First-principles data

Crystal & Symmetry & System & Functional & Remark & Result \\
\hline
Fe$_{3}$PdO & Pm-3m, cubic & on the lattice of Fe3PdN & r2SCAN & - & magnetization M 1.71 μ_B/atom \\
Ba$_{2}$AuSb & P4/mmm, tetragonal & - & AM05 & - & V/N 34.2 Å^3/atom \\
CaCuAs & P63/mmc & - & AM05 & without LO-TO splitting & highest phonon wavenumber at q = 0 (without LO–TO splitting) 254 cm-1 \\
CaNbO$_{3}$ & I4/mcm, tetragonal & - & LDA & - & calculated E$_{g}$ 0.00 eV \\
Mg3HfZrTiN6 & C2 & - & r2SCAN & - & one-third of the trace of the high-frequency dielectric tensor 8.310; long-wavelength refractive index n$_{∞}$ averaged over polarisation directions 2.883 \\
MnAl$_{2}$ & P6/mmm, hexagonal & - & r2SCAN & not the ground state & D$_{calc}$ 3.990 g/cm³; average nearest-neighbor distance 2.595 angstrom; lattice parameter a 4.375 angstrom; lattice parameter c 2.734 angstrom; mean distance between the aluminum site and the 3 closest atoms 2.526 angstrom \\
MgCd$_{2}$O$_{3}$ & P3m1, trigonal & - & MS-B86bl & - & formation enthalpy -1.38 eV per atom \\
Cd$_{2}$Sn$_{2}$As$_{2}$BiSb & C2, monoclinic & - & BEEF-vdW & doubtful: it includes the strain energy of another functional's geometry & formation enthalpy -0.01 eV per atom \\
Sr$_{2}$La$_{2}$Ag$_{2}$SeS$_{5}$ & Cm, monoclinic & - & PBEsol+D3(BJ) & doubtful: it includes the strain energy of another functional's geometry & excess enthalpy over a mechanical mixture of C2/m SrLaAgSe$_{3}$ and C2/m SrLaAgS$_{3}$ 9.402 meV per atom \\
AgInSe$_{2}$O$_{8}$ & C2/m, monoclinic & - & SevenNet-0 (machine-learned potential) & - & formation enthalpy -0.80 eV per atom \\
CsRbC$_{2}$N$_{2}$ & Pmm2, orthorhombic & - & PBEsol & - & maximum zone-centre phonon frequency ω$_{max}$ of the modelled cell 2092 cm-1 \\
Ti2RhPtPb2 & P-6m2 & - & HSE06 & - & formation enthalpy -0.40 eV per atom \\